Simulation summary

Crystal  Space group  Method  Remark  Result
AlS  Pnnm, orthorhombic  HSE06 hybrid DFT  -  CBM effective mass 0.92 mₑ
Pt4TaLa2Si3  P-4m2, tetragonal  PET-OMat-S (machine-learned potential)  -  volume 19.2 Å³ per atom
AlGaPAs  Pmm2, orthorhombic  PBEsol+SOC  -  theoretical direct gap Eg,dir 1.273 eV
MnPb2O3  P-3m1, trigonal  rMS-RPBEl  doubtful: it includes the strain energy of another functional's geometry  ΔEf -0.90 eV per atom
SnHfS2Se2  Cm, monoclinic  r2SCAN-L  -  electronic density of states near the Fermi level (within about 0.2 eV) 0.098 states/eV per atom
Sn3Co2Zr3  P-62m, hexagonal  revTPSS  -  electronic density of states near the Fermi level (within about 0.2 eV) 0.711 states/eV per atom
Zn4MgS3Te2  R3m, rhombohedral  r2SCAN meta-GGA  -  CBM effective mass 0.18 mₑ
Ti2BiNaO6  C2/c, monoclinic  HSE06 hybrid DFT  -  volume 15.8 Å³ per atom